DFT results

Formula & Symmetry & Case & Method & Remark & Result \\
\hline
titanium diboride & P6/mmm, No. 191 & aluminum impurity atoms dissolved, rich limits set by the pure elements or spontaneous vacancies, ignoring other compounds & RPBE on r²SCAN geometries & the same calculation in r2SCAN missed its lab check; may not be converged with the cell's size; this route is in doubt & equilibrium activation energy of diffusion by Ti vacancies, from its most stable site (Ti-rich) 10.50 eV; equilibrium activation energy of diffusion by Ti vacancies, from its most stable site (B-rich) 7.10 eV \\
Ti2N & P42/mnm & dissolved Ag, rich limits set by the pure elements or spontaneous vacancies, ignoring other compounds & PBEsol on r²SCAN geometries & the same calculation in r2SCAN missed its lab check; this route is in doubt & equilibrium activation energy of diffusion by Ti vacancies, from its most stable site (Ti-rich) 5.83 eV; equilibrium activation energy of diffusion by Ti vacancies, from its most stable site (N-rich) 3.62 eV \\